Simulation summary

Ga7Co5La [Imm2] / r²SCAN / electrons per atom (filled shells, La 5d) 2.6 / band centre from the Fermi level (filled shells, La 5d) -3.06 eV / electrons per atom (filled shells, La 4f) 0.2 / band centre from the Fermi level (filled shells, La 4f) -1.88 eV / electrons per atom (filled shells, Co 3d) 7.8 / band centre from the Fermi level (filled shells, Co 3d) -2.57 eV
Ba2LaAg6 [P6/mmm] / r²SCAN / electrons per atom (filled shells, Ba 5p) 6.0 / band centre from the Fermi level (filled shells, Ba 5p) -14.06 eV / electrons per atom (filled shells, La 5d) 2.2 / band centre from the Fermi level (filled shells, La 5d) -1.99 eV / electrons per atom (filled shells, La 4f) 0.1 / band centre from the Fermi level (filled shells, La 4f) -1.76 eV
MgGeI4 [C2/m] / r2SCAN+rVV10 / electrons per atom (filled shells, Ge 4s) 2.0 / band centre from the valence band top (filled shells, Ge 4s) -6.50 eV / electrons per atom (filled shells, Ge 4p) 1.9 / electrons per atom (filled shells, I 5p) 5.4 / band centre from the valence band top (filled shells, I 5p) -2.17 eV
Pt3Fe2 [Fdd2] / r²SCAN / electrons per atom (filled shells, Fe 3d) 6.5 / band centre from the Fermi level (filled shells, Fe 3d) -3.70 eV / electrons per atom (filled shells, Pt 5d) 9.0 / band centre from the Fermi level (filled shells, Pt 5d) -3.71 eV
NpSr2Rb3O6 [C2/m] / r2SCAN+U / electrons per atom (filled shells, Rb 4p) 5.9 / band centre from the valence band top (filled shells, Rb 4p) -11.52 eV / electrons per atom (filled shells, Np 6d) 1.7 / band centre from the valence band top (filled shells, Np 6d) -3.46 eV / electrons per atom (filled shells, Np 5f) 3.6 / band centre from the valence band top (filled shells, Np 5f) -1.60 eV
InPt2Mg6 [Immm] / r²SCAN / electrons per atom (filled shells, Pt 5d) 9.5 / band centre from the Fermi level (filled shells, Pt 5d) -3.47 eV / electrons per atom (filled shells, In 5s) 1.6 / band centre from the Fermi level (filled shells, In 5s) -6.03 eV / electrons per atom (filled shells, In 5p) 3.5 / band centre from the Fermi level (filled shells, In 5p) -2.70 eV
LaBi3Se6 [P21/m] / r2SCAN+rVV10 / electrons per atom (filled shells, La 5d) 1.8 / electrons per atom (filled shells, La 4f) 0.2 / band centre from the valence band top (filled shells, La 4f) -1.43 eV / electrons per atom (filled shells, Bi 6s) 2.0 / band centre from the valence band top (filled shells, Bi 6s) -10.34 eV / electrons per atom (filled shells, Bi 6p) 2.3
BiPd3As [Immm] / r²SCAN / electrons per atom (filled shells, As 4s) 1.6 / band centre from the Fermi level (filled shells, As 4s) -11.98 eV / electrons per atom (filled shells, As 4p) 3.5 / band centre from the Fermi level (filled shells, As 4p) -4.88 eV
FeCoAlGe [F-43m] / r²SCAN / electrons per atom (filled shells, Fe 3d) 7.2 / band centre from the Fermi level (filled shells, Fe 3d) -1.88 eV / electrons per atom (filled shells, Co 3d) 8.1 / band centre from the Fermi level (filled shells, Co 3d) -2.07 eV / electrons per atom (filled shells, Al 3p) 2.2 / band centre from the Fermi level (filled shells, Al 3p) -5.10 eV
stannite HgCu2GeTe4 [I-42m] / r2SCAN+rVV10 / electrons per atom (filled shells, Cu 3d) 9.8 / band centre from the Fermi level (filled shells, Cu 3d) -2.54 eV / electrons per atom (filled shells, Hg 5d) 10 / band centre from the Fermi level (filled shells, Hg 5d) -7.44 eV / electrons per atom (filled shells, Ge 4s) 1.5 / band centre from the Fermi level (filled shells, Ge 4s) -9.72 eV
Y3CF3 [R-3] / r²SCAN / electrons per atom (filled shells, Y 4d) 1.6 / band centre from the Fermi level (filled shells, Y 4d) -3.90 eV / electrons per atom (filled shells, C 2p) 3.4 / band centre from the Fermi level (filled shells, C 2p) -2.89 eV / electrons per atom (filled shells, F 2p) 5.6 / band centre from the Fermi level (filled shells, F 2p) -8.69 eV
K2CaZr(C2O4)4·8H2O [I-4] / r2SCAN+rVV10 / electrons per atom (filled shells, K 3p) 6.0 / band centre from the valence band top (filled shells, K 3p) -10.18 eV / electrons per atom (filled shells, Zr 4d) 1.7 / band centre from the valence band top (filled shells, Zr 4d) -4.21 eV / electrons per atom (filled shells, H 1s) 0.4 / band centre from the valence band top (filled shells, H 1s) -6.07 eV